Computed values

Within MACE-MPA-0 (machine-learned potential), Mg3TaPd4 [P4/mmm] is found to have a bulk modulus of 112 GPa.
Within GGA-PBEsol, LaTiSb2 [P4/nmm] is found to have a lowest optical phonon at the zone centre (negative if imaginary) of 67.60 cm⁻¹.
A neutral antimony vacancy (VSb) (4-fold site) in tetragonal Sr2LaRh4Sb3 [P-4m2] (supercell size: 30 atoms) was studied in OFR2, where its density of states within about 0.4 eV of the Fermi level equals 0.689 states/eV per atom.
Within GGA-PBEsol, the orthorhombic Pd2SnP (100) surface [Pnma] (13.8 Å thin film) is found to have a density of states within about 0.2 eV of the Fermi level of 0.400 states/eV per atom.
An ultrathin sheet of orthorhombic CdSn7O8 [Pmm2] (2L) was studied in rVV10 (remark: doubtful), where its electron affinity equals 4.23 eV.
the hexagonal HfPdNiAl (11-20) surface [P-6m2] (6.2 Å thin film) was studied in GGA-PBEsol, where its work function equals 4.49 eV.
Within HSE03, the orthorhombic TiTaMo2 (010) surface [Cmcm] (8.9 Å thin film) is found to have a density of states within about 0.2 eV of the Fermi level of 0.900 states/eV per atom.
Within HSE06, Heusler ScNi2Al is found to have a density of states within about 0.2 eV of the Fermi level of 0.425 states/eV per atom and a mean Fermi velocity of 6.729 10⁵ m/s.
Within DD-PBE0, germanium-site bismuth (BiGe) in tetragonal Zn2GeO4 [I41/amd] (on 1 of 4 sublattice sites) is found to have a calculated gap between filled and empty levels of 0.000 eV.
Within r²SCAN, an ultrathin sheet of rhombohedral SiBiTe3 [R-3] (3L) is found to have an electron affinity of 3.89 eV.
Within r²SCAN, the trigonal Li3LaAs2 (10-10) surface [P-3m1] (18.7 Å thin film) is found to have an electron affinity of 3.47 eV.
Within RS-DDH, a neutral F vacancy (site 1 of 2) in Li2PbF6 [R3] (36-atom cell) is found to have a calculated gap between filled and empty levels of 3.987 eV, a net spin moment of the cell of 1 μB and a largest spin moment on one atom of 0.204 μB.
Within GGA-PBEsol, carbon-site boron (BC) in hexagonal TiCr2AlC2 [P63/mmc] (on 1 of 16 sublattice sites) is found to have a density of states within about 0.4 eV of the Fermi level of 0.687 states/eV per atom, a spin polarisation near the Fermi level of 12.47 %, a net spin moment of the cell of 9.377 μB and a largest spin moment on one atom of 0.704 μB.
Te substituting for S (site 2 of 4) in VSn2NbS8 [P2/m] (1 in 16) was studied in r²SCAN+D3(BJ), where its lattice constant a equals 6.205 Å, its lattice constant b equals 3.555 Å, its lattice constant c equals 11.88 Å, its mean distance from the doped site to its 3 nearest neighbours equals 2.826 Å and its change in volume per atom equals 3.571 %.
Within LDA, the rhombohedral Zr2GaC (11-20) surface [R-3m] (8.2 Å thin film) is found to have a calculated band gap of 0.00 eV.
Within GGA-PBEsol, the trigonal CdZn2S2Te (11-20) surface [P3m1] (4.1 Å thin film) is found to have an electron affinity of 3.46 eV.
orthorhombic Ta2NbW2Mo2 [Amm2] was studied in HISS, where its density of states within about 0.4 eV of the Fermi level equals 0.527 states/eV per atom.
The (100) surface of Ag3AsS4 [I-42m] (14.1 Å film) was studied in optPBE-vdW, where its calculated band gap equals 0.91 eV.
A (101) thin film of BaCaAsF (roughly 8 angstroms thick, using the ordered phase's crystallographic axes, outermost calcium atoms replaced by lead) was studied in LDA, where its electron affinity equals 3.07 eV.
Within rev-vdW-DF2, tin-site bismuth (BiSn) in monoclinic Sr2CaSnTe4 [P2/m] (on 1 of 4 sublattice sites) (remark: doubtful: it includes the strain energy of another functional's geometry) is found to have a substitution energy of 1.37 eV.
the monoclinic ScZrCoSi2 (001) surface [C2/m] (8.2 Å thin film) was studied in HSEsol (remark: doubtful: it includes the strain energy of another functional's geometry), where its surface energy equals 2.39 J/m².
Within HSE06, tantalum-site zirconium (ZrTa) in orthorhombic TaNbMnB4 [Imm2] (on 1 of 5 sublattice sites) is found to have a density of states within about 0.4 eV of the Fermi level of 0.174 states/eV per atom, a spin polarisation near the Fermi level of -1.91 %, a net spin moment of the cell of 13.76 μB and a largest spin moment on one atom of 3.179 μB.
A neutral Au vacancy (4-fold site) in YAu2GaAl [P4/nmm] (30-atom cell, from the pure elements) was studied in AM05 (remark: doubtful: it includes the strain energy of another functional's geometry), where its defect formation energy equals 1.28 eV.
A neutral native cadmium interstitial (Cd(i)) in tetragonal CdZn2Se3 [I-4m2] (30 atoms per supercell, pure elements as reference) was studied in r²SCAN, where its defect formation energy equals 2.90 eV.